compound; space group; case; theory; remark; result
amorphous Al2O3 with 7.2 OH per nm²; -; Hf atom (bonded to 10 C and 2 Cl, and to O of the surface) of intact adsorbed HfCp2Cl2, coverage 0.90 per nm²; r²SCAN on r²SCAN+rVV10 geometries; "one small patch, and a learned potential made the glass; the surface is metastable, as it has a lower form"; "Bader charge of Hf (ground state) 2.27 e; Bader charge of Hf (with the core hole, counting its charge) 2.15 e; adsorbate's gain of Bader electrons with the core hole (which overstates the charge transfer) 0.15"
baddeleyite (zirconium oxide); -; (Vac_O–Vac_O) defect complex, lowest-energy structure taken separately for each charge; HSE06 hybrid DFT; "the supercell may bias an open shell's anisotropy; not checked against measurements"; "lowest principal value of the elastic dipole (positive if it expands the crystal) (charge -1, Fermi level at the valence band top) -7.0 eV; middle principal value of the elastic dipole (positive if it expands the crystal) (charge -1, Fermi level at the valence band top) -2.7 eV; highest principal value of the elastic dipole (positive if it expands the crystal) (charge -1, Fermi level at the valence band top) 4.0 eV"
Si0.5Ge0.5(100)-(2×1) with its dimer atoms each bearing one H; -; "etch step (*Si)2GeH2 + H(g) → (*Si)GeH3 + *Si• (H• breaking the Ge-Si back bond, from the Ge side; once the site has reacted with 1 H2), Ge site with initial d(Ge–H) = 1.53, 1.54 Å and d(Ge–Si) = 2.39, 2.40 Å, 1.22 nm² supercell"; r²SCAN+rVV10; one random arrangement of the alloy; length of the new Ge-H bond in the product 1.54 Å
amorphous In-Ga-Zn oxide (In:Ga:Zn = 1:1:2); -; O atom (bonded to 2 In and 2 Zn at 1.91 to 2.20 Å), defect-free, quenched sample 3; r2SCAN meta-GGA; "such values missed their lab check; a learned potential made the glass; the sign means little, as η is near 1"; "quadrupole coupling C_Q of ¹⁷O -1.82 MHz; field-gradient asymmetry η 0.94"
the reaction TiCp(NH)Cl* → TiCpCl* + NH* on N/Ti-terminated TiN(100); -; -; harmonic transition-state theory on RPBE//rev-vdW-DF2; -; "log10 of the forward rate constant in s⁻¹ (200 °C) -12.9; log10 of the forward rate constant in s⁻¹ (300 °C) -8.4; log10 of the forward rate constant in s⁻¹ (400 °C) -5.2; log10 of the backward rate constant in s⁻¹ (300 °C, per site at unit coverages) 5.2"
clean Mo(110) vs. SiOCH modelled as methylated a-SiO2 with 2.8 Si-CH3/nm² and 1.4 OH/nm²; -; initial uptake of Mo(C6H6)2 with no inhibitor, precursor pressure at the surface 10 Pa; transition-state theory on rev-vdW-DF2//r²SCAN+rVV10 (no better than guessing on published processes); "this method missed its lab check on sticking probabilities; first steps on ideal surfaces, not a film's selectivity; one patch of a glass that a learned potential made; the limits are for a further step that takes 1 s or no time; the slab may have a lower form; this approach missed its lab check on selectivity; uptake on Mo(110) may be too high; uptake on SiOCH may be too low"; "lower limit of log10 of the uptake rate on Mo(110) over that on SiOCH (250 °C) 12.0; lower limit of log10 of the uptake rate on Mo(110) over that on SiOCH (350 °C) 10.8; upper limit of log10 of the uptake rate on Mo(110) over that on SiOCH (250 °C) 15.2; upper limit of log10 of the uptake rate on Mo(110) over that on SiOCH (350 °C) 15.6"
monoclinic hafnium zirconate (HfZrO4); No. 7; (C_O–H_i) defect complex, polar orthorhombic phase, alternating Hf/Zr (001) layers, charge state +3, O site coordinated by 2 Zr (2.04–2.16 Å) and 1 Hf (2.13 Å); r2SCAN meta-GGA; such values missed their lab check; "initial-state O 1s binding-energy shift from the perfect crystal (one atom 1.9 Å from the defect's centre, the lower in value of 2 sorts there) 2.21 eV; initial-state O 1s binding-energy shift from the perfect crystal (one atom 1.9 Å from the defect's centre, the higher in value of 2 sorts there) 2.37 eV; initial-state O 1s binding-energy shift from the perfect crystal (one atom 2.5 Å from the defect's centre) 0.55 eV; initial-state O 1s binding-energy shift from the perfect crystal (one atom 2.6 Å from the defect's centre) 0.46 eV; initial-state O 1s binding-energy shift from the perfect crystal (one atom 2.8 Å from the defect's centre, the lower in value of 2 sorts there) 0.37 eV; initial-state O 1s binding-energy shift from the perfect crystal (one atom 2.8 Å from the defect's centre, the higher in value of 2 sorts there) 0.61 eV"
beta-Si3N4; P63/m; Si on N's site, charge +2, spin 1/2, on the N site with 3 Si at a mean 1.73 Å, about C1 symmetry, nucleus: Si with 3 N at 1.69 to 1.72 Å and 1 Si at 2.21 Å, 2.21 Å from the atom with the most spin; r²SCAN on HSE06 geometries; -; net spin on the atom (in its Voronoi cell) 0.026 electrons
bare CoSi2(111), ending in a Si-Co-Si trilayer; -; "C atom (in CO; bonded to O, and to Co of the surface) of reacted Mo(CO)6 (split into C5MoO5 (on Co and Si) and CO (on Co)), coverage 0.91 per nm²"; r²SCAN ΔSCF on r²SCAN+rVV10 geometries; "its lab check passed, but had no case like this; other products may be lower"; core-level C 1s binding energy (from the Fermi level, calibrated to one measured line) 285.98 eV
RbC8; Fddd; r2SCAN structure, axes a < b < c; r2SCAN meta-GGA; -; ballistic conductance per area (across the (111) plane) 0.406 ×10¹⁵ S/m²
Pt; Fm-3m; cleavage through a sheet of Si on Pt sites in the (111) plane, 3.72 Si per nm² or 1 per 4 primitive cells of the plane, neutral cell, cut between atomic planes 2.27 Å apart, with Si on the relaxed surface after cleaving; r2SCAN meta-GGA; a lower, probably false magnetic state was set aside; "Bader charge of Si 1.50 e; shortest Si-Pt distance 2.389 Å; height of Si above the outermost host atom -0.26 Å"
HfO2 in the polar orthorhombic Pca2_1 structure with Gd replacing 12.5% and Ge replacing 6.25% of the cations, charge-balanced by vacancies on 3.12% of the O sites; -; 0 GPa, Hf26Gd4Ge2O62 quasirandom supercell, single configuration, single domain, 1-axis on the long axis, 3-axis on the polarization vector as defined from cubic fluorite; r2SCAN meta-GGA; not checked against measurements; "piezoelectric constant e33 -0.60 C/m²; piezoelectric constant e31 -0.47 C/m²; piezoelectric constant e32 -0.71 C/m²; piezoelectric constant e15 0.17 C/m²; piezoelectric constant e24 0.92 C/m²"
the Al vacancy on fcc Al(210); -; ideal cut; r2SCAN meta-GGA; "not checked against measurements; this ideal face wouldn't be stable in equilibrium"; "Vineyard attempt frequency (along [001]) 35 THz; magnitude of the saddle's imaginary frequency (along [001]) 1.9 THz"
clean Mo(110) surface; -; "reaction [C5H7O2]* + MoO2Br2 → Br* + [C5H7O2]MoO2Br* at a full inhibitor layer of acetylacetone (enol) (bound by Hacac → C5H7O2* + ½ H2; 3.3 per nm²), simulation cell cross-section 1.54 nm²"; optB88-vdW//r²SCAN+rVV10; "not checked against measurements; from a constrained structure, not a true saddle; the adsorbed precursor is ionized, so this holds only at about one per cell; the true top may be higher"; activation barrier (from the adsorbed state) 1.29 eV
Si2N2O; Cmc21; vacancy of O, net spin 0 μB at charge +2 and 1 μB at charge +1; DD-r²SCAN; "one charge is never the lowest (negative U); such values missed their lab check"; "vertical emission energy if radiative (electron capture at charge +2) 3.19 eV; vertical photoionization energy (electron release from charge +1) 7.60 eV; vertical emission energy if radiative (hole capture at charge +1) 0.45 eV; vertical photoionization energy (hole release from charge +2) 4.86 eV"
amorphous mixed oxide of indium, gallium and zinc in the atomic proportions 2:3:1; -; O atom (neighbours Ga at 1.83 Å (which has 4 O), Ga at 1.84 Å (4 O), Zn at 2.35 Å (5 O), In at 2.37 Å (6 O)), pristine structure from quench run 1; HSE06 ΔSCF on r²SCAN geometries; "not checked against measurements; a learned potential made the glass"; core-level O 1s binding-energy shift (relative to its element's mean in the defect-free film) 0.21 eV
rutile TiO2 with 1 Lu for Ti and 1 Ta for Ti in 8 formula units; -; lowest arrangement found, stress-free, space group Cm, the ideal rutile cell's axes a ≤ b; DFT (PBEsol); "not checked against measurements; its symmetry isn't settled"; "lattice constant a 4.675 Å; lattice constant b 4.675 Å; lattice constant c 3.011 Å; volume per formula unit 32.89 Å³; largest deviation of a cell angle from 90° 1.5 degrees"
Si(001)-(2×1) with SB steps having rebonded edges and Cl passivation away from the reaction site; -; reaction Br* + H* → HBr(g) (recombinative desorption) at two neighbouring rebonded atoms at a step's foot (Si-Br and Si-H), periodic surface cell, 4.73 nm²; rev-vdW-DF2//r²SCAN+rVV10; not checked against measurements; "reaction energy (to the separated products) 3.14 eV; reaction energy (to the adsorbed products, before desorption) 2.55 eV; desorption energy of the gaseous product 0.60 eV"
La3B2N4; Immm; r2SCAN structure, axes a < b < c; LAK; -; "product ρλ of resistivity and mean free path (constant mean free path, along a) 32.4 ×10⁻¹⁶ Ω m²; product ρλ of resistivity and mean free path (constant mean free path, along b) 45.0 ×10⁻¹⁶ Ω m²; product ρλ of resistivity and mean free path (constant mean free path, along c) 78.7 ×10⁻¹⁶ Ω m²; product ρλ of resistivity and mean free path (constant mean free path, from the conductivity's mean over directions) 45.6 ×10⁻¹⁶ Ω m²"
NaCl-type Al0.67Sc0.33N with Ge on 12.5% of cation sites, compensated by 4.17% cation-site vacancies; -; unstressed, disorder represented by a single Al24Sc16Ge6N48 quasirandom cell; DFT-LDA; the same calculation in HSE06 missed its lab check; calculated band gap (counting any defect levels) 1.27 eV
substitutional Ru on the Al site at the Σ3 (112)[1-10] symmetric tilt grain boundary of CsCl-type NiAl; -; one segregated atom for every 0.80 nm² of boundary; DFT (PBEsol); "not checked against measurements; a lower, rearranged form isn't counted"; segregation energy from a substitutional site in bulk NiAl (negative if bound) (most stable site) -0.49 eV
clean Co(0001) surface; -; "tricarbonyl(trimethylenemethane)ruthenium adsorbed on a full inhibitor layer of (dimethylamino)trimethylsilane (bound by SiMe3(NMe2) → SiC5H14N* + ½ H2; 2.0 per nm²), 1.47 nm² surface unit cell, gas-phase pressure of 10 Pa"; transition-state theory on r²SCAN+rVV10; "not checked against measurements; it binds more strongly between the inhibitors; rates may be too high at low temperature; with estimated vibrations"; log10 of the equilibrium fractional coverage by the intact molecule, ignoring reactions (250 °C) -7.9
gaseous BMeCl; -; name: chloro(methyl)boron; CCSD(T)//ωB97X-D3(BJ); -; adiabatic ionization energy 6.69 eV
cubic magnesia (MgO); No. 225; La_Mg defect, charge state +1, free-carrier scattering neglected; PBEsol (partly with r²SCAN force constants) + T-matrix and Boltzmann transport; "the same calculation in r2SCAN missed its lab check on dopants that give free carriers; the defect's scattering is probably a little low"; "threshold defect concentration (lowering the lattice thermal conductivity at 300 K by 10%) 1.4e+19 cm⁻³; threshold defect concentration (lowering the lattice thermal conductivity at 300 K by 50%) 2e+20 cm⁻³"